When a C atom (bonded to 2 N, and to Si of the surface) of intact adsorbed 1,3-dimethylimidazol-2-ylidene on OH-terminated amorphous SiO₂ (4.1 OH nm⁻²) (coverage 0.69 per nm²) is calculated with HSE06 ΔSCF on r2SCAN+rVV10 geometries (remark: its lab check passed, but had no case like this; one small patch, and a learned potential made the glass; the surface is metastable, as it has a lower form; at best metastable, as a reacted form is lower), the core-level C 1s binding energy (from the vacuum level of the adsorbate-free surface, calibrated to one measured line) is 292.34 eV.